{"compound": "α-Al2O3", "system": "Ge–O defect pair (Ge_{Al}–O_{i}), charge 0, spin 1/2, about C1 symmetry, nucleus: Al with 7 O at 1.85 to 2.15 Å, 1.87 Å from the atom with the most spin", "method": "HSE06 hybrid DFT", "remark": "this charge is never the stable one; the isotropic part lacks core polarization", "isotropic ²⁷Al HFCC [MHz]": -29.6, "²⁷Al anisotropic hyperfine constant b (A∥ = a + 2b) [MHz]": 0.96}